* Al(N(CH3)2)(CH3) adsorbed on Mo(110): rev-vdW-DF2 minimum adsorbate–surface Al–Mo distance 2.66 Å, minimum adsorbate–surface N–Mo distance 2.24 Å, intra-adsorbate Al–C bond length 1.97 Å, intra-adsorbate Al–N bond length 1.95 Å, intra-adsorbate C–N bond length 1.47 Å
* a-InGaZnO (In:Ga:Zn = 4:2:3), O atom (bonded to 3 In and 1 Zn; 3.03 Å from the defect) at interstitial H (charge -1; as a hydroxyl; nearest metals In at 2.3 Å, Zn at 2.5 Å, In at 2.6 Å, Zn at 2.8 Å and In at 2.9 Å): LAK on r2SCAN geometries (remark: such values missed their lab check; a learned potential made the glass; metals trap two of the electrons, and in HSE06 such forms are almost never as stable as charge +1; includes a lasting rearrangement of the glass) ¹⁷O quadrupolar coupling constant C_Q -3.01 MHz
* 2×1-reconstructed (100) face of germanium with each row consisting of identically oriented OH–Ge–Ge–H dimers, band of the twist of CH2 bonded to C and N (mixed with the rock of CH3 bonded to C; the lower in wavenumber of 2 such; 2 modes per cell) at the reacting site after the step O-H* + Hf(NEtMe)4 → O-Hf(NEtMe)3* + HNEtMe, 1.3 nm² supercell: r2SCAN+rVV10 (remark: the product may have lower forms) relative contribution of the named vibration to the band 73 %
* gaseous CH2Cl, name: chloromethyl radical: ωB97X-D3(BJ) ZPE correction 0.625 eV
* a-InGaZnO (In:Ga:Zn = 3:1:1), In atom (with a share of the trapped electrons; neighbours O at 2.06, 2.24 and 2.25 Å; nearest metal In at 2.89 Å; 4.09 Å from the defect) at interstitial H (charge -1; as a hydroxyl; nearest metals Zn at 2.3 Å, Zn at 2.5 Å, In at 2.5 Å, In at 2.8 Å and Ga at 3.0 Å): r2SCAN (remark: a learned potential made the glass; metals trap two of the electrons, and in HSE06 such forms are almost never as stable as charge +1; includes a lasting rearrangement of the glass) change in atomic-sphere s occupancy Δns (same atom, with the defect minus without) 0.23
* Ir(111), with a quarter layer of O in fcc hollows (2×2), band of the antisymmetric Ir-O stretch of O bonded to three Ir (8 modes per cell), 1.0 nm² supercell: rev-vdW-DF2 (remark: such values missed their lab check in r2SCAN+rVV10) intensity-weighted mean harmonic frequency 378 1/cm
* Si(100)-2×1 with the dangling bond of every dimer atom saturated by one H, etch step (*Si)2(*SiH)SiF + HF(g) → (*Si)2SiF2 + *SiH2 (HF breaking the Si-Si dimer bond; biaxially strained by +2%), 1.23 nm² supercell: rev-vdW-DF2//r2SCAN+rVV10 (remark: not checked against measurements) E_ads of the reactant (negative if bound) -0.37 eV, ΔE (separated reactants → product) -1.48 eV
* gaseous Mn(OH), name: hydroxomanganese: ωB97X-D3(BJ) internuclear separation R(Mn–O) 1.841 Å
* an isolated pair of neutral S and Re atoms, lowest electronic state found, positive if the Re end is positive: scalar-relativistic r2SCAN electric dipole moment at an internuclear distance of 2 Å 3.07 D
* an O vacancy with added N near the interface of amorphous SiO2 on amorphous InGaZnO4, 0.3 Å into the amorphous SiO2 from interface 1: r2SCAN (remark: one site in one model; a nearby site is lower; a lower state of another sort isn't counted; includes a wider rearrangement of the stack; not checked against measurements) detachment energy of nitrogen as a free atom, with the charge state staying at +2 3.21 eV, binding energy of N relative to a free N atom (positive if bound), Fermi level at the VBM of amorphous InGaZnO4 4.34 eV, binding energy with respect to atomic N (positive = exothermic binding) at EF = EV + Eg/2 of amorphous InGaZnO4 3.58 eV, E_bind of N (isolated-atom reference, positive = stable against loss of the atom), EF at the amorphous InGaZnO4 CBM 4.90 eV
* gaseous InMe(OSiMe3), name: methyl(trimethylsiloxo)indium: binary-encounter-Bethe (BEB) theory on Hartree-Fock orbitals with an ωB97M-V threshold (remark: not checked against measurements) total electron-impact ionization cross section Q_ion(8 eV) 0.0656 Å², total electron-impact ionization cross section Q_ion(10 eV) 0.370 Å², total electron-impact ionization cross section Q_ion(12 eV) 0.955 Å², total electron-impact ionization cross section Q_ion(15 eV) 2.59 Å², total electron-impact ionization cross section Q_ion(20 eV) 7.23 Å², total electron-impact ionization cross section Q_ion(30 eV) 13.6 Å²
* amorphous Si3N4 with 4.3 NH2 and 4.3 NH per 100 Å² of surface, reaction [C2H3O2]* + Mo(PhEt)2 → [C2H3O2]Mo(PhEt)* + PhEt (Mo(PhEt)2 = bis(ethylbenzene)molybdenum) at a full inhibitor layer of acetic acid (bound by AcOH + NH2* → C2H3O2* + NH3; 4.3 per nm²), in-plane cell area 1.16 nm², pressure of the gas 10 Pa: transition-state theory on r2SCAN+rVV10 (remark: not checked against measurements; from a constrained structure, not a true saddle; its edge-sharing tetrahedra may be unusually reactive; one patch of a glass that a learned potential made; the slab has a lower form; the top may be a constrained point on the way into the layer; with estimated vibrations) log kb (base 10, backward reaction, s⁻¹) at 250 °C 5.6, log10 of the reaction probability at 250 °C -22.9
* NbNiAs2 (space group Pnma), r2SCAN cell and atomic positions, with c > a > b: LAK Sharvin conductance per unit area through the (001) plane 0.260 ×10¹⁵ S/m², Sharvin conductance per unit area through the (100) plane 0.306 ×10¹⁵ S/m², Sharvin conductance per unit area through the (010) plane 0.330 ×10¹⁵ S/m², Sharvin conductance per unit area through the (110) plane 0.324 ×10¹⁵ S/m², Sharvin conductance per unit area through the (101) plane 0.303 ×10¹⁵ S/m², Sharvin conductance per unit area through the (011) plane 0.326 ×10¹⁵ S/m²
* amorphous InGaZnO4 surface at a coverage of 6.9 OH per nm², F atom (bonded to B; one of 2 alike) of intact adsorbed BF3, adsorbed at an areal density of 0.86/nm²: HSE06 ΔSCF on r2SCAN+rVV10 geometries (remark: not checked against measurements; one small patch, and a learned potential made the glass; the surface is metastable, as it has a lower form; partly dissociated, with a bond stretched by over 18%; a bond of the surface opens) F 1s XPS chemical shift referenced to the F atom bonded to B in the free BF3 molecule -4.03 eV
* electron-impact fragmentation of PH2(OH) gas into the positive ion PH2⁺ and the negative ion OH⁻: ωB97M-V//ωB97X-D3(BJ) (remark: not checked against measurements) thermochemical threshold at 0 K 11.79 eV
* Sc in place of Al paired with O in place of N at the 180° domain wall on (21-30) in wurtzite AlN, an IDB* with a kink every 2½ cells, whose step moves those kinks, charge +1, defect at (0.333, 0.667, 0) and (0.333, 0.667, 0.5) of the non-polar parent's cell, one defect per 82 Å² of wall: r2SCAN+rVV10 distance from Sc to its nearest bonded neighbor at the lowest-energy domain-wall site 2.00 Å, Bader charge on Sc at the lowest-energy domain-wall site 1.91 e, distance from O to its nearest bonded neighbor at the lowest-energy domain-wall site 1.90 Å, Bader charge on O at the lowest-energy domain-wall site -1.74 e, min. Sc bond length (preferred domain) 2.01 Å, Bader charge of Sc in its preferred domain 1.90 e